Calculated properties

Within B2GP-PLYP-D3(BJ)//ωB97X-D3(BJ), the gas-phase dissociative electron attachment e⁻ + ZrCl2(NMe2) → ZrCl2 + NMe2⁻ (remark: not checked against measurements) is found to have a thermodynamic threshold (T = 0 K) of 3.77 eV.
the gas-phase dissociative electron attachment e⁻ + SiH3(tBu) → SiH3⁻ + tBu was studied in ωB97M-V//ωB97X-D3(BJ) (remark: not checked against measurements), where its thermodynamic threshold (T = 0 K) equals 1.93 eV.
the GaI + Cl⁻ channel of DEA to gaseous GaClI was studied in ωB97M-V//ωB97X-D3(BJ) (remark: not checked against measurements), where its thermodynamic threshold (T = 0 K) equals -1.42 eV.
e + CCl$_{2}$BrI → I + CCl$_{2}$Br+ + 2e (dissociative ionization, gas phase) was studied in ωB97M-V//ωB97X-D3(BJ), where its thermodynamic threshold (T = 0 K) equals 9.48 eV.
the RuOI + O⁻ channel of DEA to gaseous RuO$_{2}$I was studied in CCSD(T)//ωB97X-D3(BJ) (remark: not checked against measurements; some of this molecule's thresholds have a large triples correction; a ground state's spin is unsure), where its thermodynamic threshold (T = 0 K) equals 3.91 eV.
the WF$_{4}$(NCO) + F⁻ channel of DEA to gaseous WF$_{5}$(NCO) was studied in PBE0-D3(BJ)//ωB97X-D3(BJ) (remark: not checked against measurements), where its thermodynamic threshold (T = 0 K) equals 1.55 eV.
the electron-induced cleavage of a free P(OH)$_{3}$ molecule into neutral P(OH)$_{2}$, the OH⁺ fragment ion and 2 outgoing electrons was studied in r2SCAN-D4//ωB97X-D3(BJ) (remark: not checked against measurements), where its thermodynamic threshold (T = 0 K) equals 17.31 eV.
Within r2SCAN-D4//ωB97X-D3(BJ), the gas-phase dissociative ionization e⁻ + WCl5(OiPr) → WCl4(OiPr)⁺ + Cl + 2 e⁻ (remark: not checked against measurements) is found to have a thermodynamic threshold (T = 0 K) of 10.19 eV.